Within PBEsol, a (010) film of InTi5 (~12 Å thick, outermost Ti replaced by Sc) is found to have a density of states N(E) averaged over approximately EF ± 0.2 eV of 1.688 states/eV per atom, a spin polarisation in the vicinity of the Fermi level of 2.22 % and a maximum local spin moment of 0.065 Bohr magnetons.
The (010) facet of Pd5PtGeSi2 (Amm2) (5.6-Å-thick slab) was studied in LDA, where its density of states N(E) averaged over approximately EF ± 0.2 eV equals 0.262 states/eV per atom.